Crystal & Symmetry & Case & Functional & Remark & ΔEf [eV atom⁻¹] \\
\hline
IrHgSe4 & P2/m, #10 & - & RPA@r2SCAN & doubtful: it includes the strain energy of another functional's geometry & -0.19 \\
Nb4Ga2BC & P312, #149 & - & PET-OMAD-S (machine-learned potential) & - & -0.56 \\
MgTiCl6 & P3, #143 & - & DFT-PBEsol & - & -1.64 \\
LaYFe2CGe2 & Cm & - & SCAN+rVV10 & doubtful: it includes the strain energy of another functional's geometry & -0.58 \\
Co2Au5Si & Pbam, #55 & - & DFT-PBEsol & - & 0.08 \\
Ba5As2OSe & P4/mmm, #123 & - & DFT (LDA) & doubtful: it includes the strain energy of another functional's geometry & -1.79 \\
ZrCoNiZn & F222, #22 & - & DFT (r2SCAN) & - & -0.28 \\
Pu2SOCl2 & P-4m2, #115 & - & SevenNet-l3i5 (machine-learned potential) & - & -2.06 \\
NaYIn2I6 & R3 & - & DFT (r2SCAN) & - & -1.29 \\
Ga5NPAs3 & Imm2, #44 & - & DFT (r2SCAN) & - & -0.34 \\
Cs2PbGe2Te4 & C2/m, #12 & - & SevenNet-0 (machine-learned potential) & doubtful: it relaxed to a cell whose proportions differ from the given one's by over 8% & -0.56 \\
ScSCl & Pmmn, #59 & - & rev-vdW-DF2 & - & -2.19 \\
Hf2Fe2Ir2TlGa & P-4m2, #115 & - & DFT (r2SCAN) & - & -0.30 \\
Ca4Hf3O10 & I4/mmm, #139 & - & DFT (r2SCAN) & - & -3.54 \\
La3RuSn & Pm-3m, #221 & - & PET-OMat-S (machine-learned potential) & - & -0.43 \\
AgCu & P21/m, #11 & - & r2SCAN+rVV10 & doubtful: it includes the strain energy of another functional's geometry & 0.10 \\
InAl2Ga2N3As2 & Cm, #8 & - & SevenNet-l3i5 (machine-learned potential) & - & -0.34 \\
RbCuSi2 & P42/mmc, #131 & - & BEEF-vdW & - & 0.51 \\
La2OsIrSi4 & Amm2 & - & DFT-PBEsol & - & -0.85 \\
Ca3CdO4 & Pmmm, #47 & - & DFT (r2SCAN) & - & -2.76 \\
ordered Mg0.25Hg0.75Te & R3m, #160 & - & PET-OMAD-S (machine-learned potential) & - & -0.30 \\
Fe3Zn & R-3m & - & DFT (r2SCAN) & doubtful: it includes the strain energy of another functional's geometry & 0.24 \\
ordered Si0.375Ge0.625 & R3m, #160 & - & DFT-PBEsol & - & 0.01 \\
Ca2SnO4 & Pnma, #62 & - & DFT (r2SCAN) & - & -2.63 \\
ordered ZrS1.5Se0.5 & Pm, #6 & - & N12 & doubtful: it includes the strain energy of another functional's geometry & -1.39 \\
MgCd2Sn2S5 & R-3m, #166 & - & SevenNet-l3i5 (machine-learned potential) & - & -0.62 \\
MgAl2Se4 & Ima2, #46 & C2 order & SCAN & doubtful: it includes the strain energy of another functional's geometry & -1.09 \\
In2SbSe & R-3m, #166 & - & RPA@r2SCAN & doubtful: it includes the strain energy of another functional's geometry & -0.27 \\
BaCu4Se3 & Cmcm & - & optPBE-vdW & doubtful: it includes the strain energy of another functional's geometry & -0.61 \\
Ag2HgGeSe2Te2 & P1, #1 & - & PET-MAD-S 1.6 (machine-learned potential) & - & -0.13 \\
MoIrCo & P21/m, #11 & - & r2SCAN+rVV10 & - & -0.07 \\
Hf2Mn4Al3 & P-3m1, #164 & spins ferromagnetic & DFT-PBEsol & - & -0.26 \\